Calculated properties

r2SCAN meta-GGA predicts that Fe₃Ge₂ (space group P6̄m2) has a spontaneous magnetization of 1.19 T and a spin polarization P at the Fermi energy of -34 %. In experiments on Fe1.5Ge (alloy, Ni2In type, P63/mmc), the saturation moment per atom is 0.84 μB.
r2SCAN meta-GGA gives GdCuTeS (space group P21/c) a mean Bader effective charge Q_B of Gd of 1.85 e, a mean Bader effective charge Q_B of Cu of 0.23 e, a mean Bader effective charge Q_B of Te of -0.83 e and a mean Bader effective charge Q_B of S of -1.25 e.
r2SCAN meta-GGA predicts that ScNi₄Sn (space group F4̄3m) has a Fermi-level DOS including spin-orbit effects of 0.73 per eV per atom.
r2SCAN meta-GGA predicts that NaBiHgF₆ (space group P3) has an electron mass m* in the basal (ab) plane of 5.8 m₀ and an electron effective mass along [001] of 1.3 m₀.
r²SCAN+rVV10 gives BaLaCuTeSe2 (space group Pnma) an energy separation between the two highest valence bands of 0.00 eV.
r2SCAN meta-GGA predicts that YCoGa (space group Pnma) has a theoretical bandgap of 0.00 eV.
r2SCAN meta-GGA gives Ni₃SnSe₂S₂ (space group C2) a 3d-projected local density of states at the Fermi level per eV per nickel atom of 0.63, a 5s-projected local density of states at the Fermi level per eV per tin atom of 0.042, a 5p-projected local density of states at the Fermi level per eV per tin atom of 0.061, a 4p-projected local density of states at the Fermi level per eV per selenium atom of 0.17 and a 3p-projected local density of states at the Fermi level per eV per sulfur atom of 0.11.
r²SCAN+rVV10 predicts that La₂Zr₂O₅Te₂ (space group I4/mmm) has a zz component of the La electric-field-gradient tensor in its principal axis system of 9.07 ×10²¹ V/m², a (V_xx − V_yy)/V_zz at the La site of 0.00, an unsigned quadrupole coupling constant (QCC) of La of 45.2 MHz, a position of the highest-frequency peak in the lanthanum NQR spectrum of 9.68 MHz, a zz component of the Zr electric-field-gradient tensor in its principal axis system of 4.79 ×10²¹ V/m² and a (V_xx − V_yy)/V_zz at the Zr site of 0.00.
r²SCAN+U gives CuCo(PO₄)₂ (space group P2₁/m) an elastic constant C44 of 42.4 GPa, an elastic constant C55 of 33.8 GPa, an elastic constant C66 of 14.4 GPa, an elastic constant C15 of 6.1 GPa, an elastic constant C25 of -0.2 GPa and an elastic constant C35 of 24.4 GPa.
r2SCAN meta-GGA gives Pr₃Zn₁₁ (space group Immm) a B_0 of 76 GPa.
r²SCAN shifted to the HSE06 gap predicts that NaVTeO₅ (space group P2₁/c) has a direct absorption onset at α = 1 μm⁻¹ of 4.31 eV, a theoretical absorption onset relative to the band gap of 0.00 eV, a direct absorption onset at α = 10 μm⁻¹ of 4.38 eV, a linear absorption coefficient (direct transitions, 589 nm) of 0.00 per μm and a limiting efficiency of a 0.5-micrometre-thick solar cell based on the direct absorption spectrum of 0.0 %.
r²SCAN+rVV10 gives BaAg₂NpBr₈ (space group P1̄) a Np spin moment magnitude (with SOC) of 2.82 Bohr magnetons and a net spin magnetic moment including spin–orbit interaction of 2.88 μB per formula unit.
r2SCAN meta-GGA predicts that La₂AuGe₃ (space group C2/m) has a R at λ = 450 nm of 47 %, a R at λ = 550 nm of 46 %, a R at λ = 633 nm of 48 % and a R at λ = 650 nm of 49 %.
r2SCAN meta-GGA predicts that YZrGe4 (space group Amm2) has an interband imaginary permittivity ε″ at 0.5 eV of 58, an interband imaginary permittivity ε″ at 0.75 eV of 40, an interband imaginary permittivity ε″ at 1 eV of 34, an interband imaginary permittivity ε″ at 1.25 eV of 32, an interband imaginary permittivity ε″ at 1.5 eV of 29 and an interband imaginary permittivity ε″ at 2 eV of 19.
r²SCAN+rVV10 predicts that Cs2VTe3 (space group Cmcm) has a site-averaged V spin moment (incl. induced contributions) of 1 Bohr magnetons.
r²SCAN+rVV10 gives NpS4Cl4 (space group C2/m) a shortest S–S bond length of 1.88 Å and a minimum Np–Cl interatomic distance of 2.49 Å.
HSE06 hybrid DFT gives SeF (space group P1) a theoretical minimum direct band gap of 2.33 eV and a theoretical band-gap energy (incl. SOC) of 2.02 eV.
r2SCAN meta-GGA predicts that Ti₄V₃Fe₅ (space group Amm2) has a heat of formation of -0.14 eV atom⁻¹.
r2SCAN meta-GGA predicts that Ni9CuGe2 (space group P4/mmm) has a number of electrons in occupied 4p states per Ge atom of 3.1 and a normalized first moment of the occupied Ge 4p projected density of states about E_F of -4.97 eV.
r2SCAN meta-GGA predicts that La₂Cu₄AlGe₃ (space group P4̄m2) has a number of electrons in occupied 5d states per La atom of 2.3, a normalized first moment of the occupied La 5d projected density of states about E_F of -2.52 eV, a number of electrons in occupied 4f states per La atom of 0.2, a normalized first moment of the occupied La 4f projected density of states about E_F of -1.88 eV, a number of electrons in occupied 3d states per Cu atom of 9.7 and a normalized first moment of the occupied Cu 3d projected density of states about E_F of -3.43 eV.
r²SCAN+U predicts that CsCeTa₂O₇ (space group P4/mmm) has a mean Bader atomic volume of cesium of 34.4 Å^3, a mean Bader atomic volume of cerium of 16.8 Å^3, a mean Bader atomic volume of tantalum of 9.4 Å^3 and a mean Bader atomic volume of oxygen of 14.6 Å^3.
r²SCAN+rVV10 shifted to the HSE06 gap gives BaAgScSe₃ (space group Pnma) a theoretical absorption onset relative to the band gap of 0.28 eV, a direct absorption onset at α = 10 μm⁻¹ of 2.87 eV, a linear absorption coefficient (direct transitions, 589 nm) of 1.0 per μm and a limiting efficiency of a 0.5-micrometre-thick solar cell based on the direct absorption spectrum of 18.0 %.
r2SCAN meta-GGA predicts that CaNiCu (space group Cm) has a heat of formation of -0.05 eV atom⁻¹.
r2SCAN meta-GGA predicts that La₂Cu₃AlGe₄ (space group P4̄m2) has a minimum Cu–Ge interatomic distance of 2.43 Å, a minimum Al–Ge interatomic distance of 2.57 Å and a minimum La–Ge interatomic distance of 3.23 Å.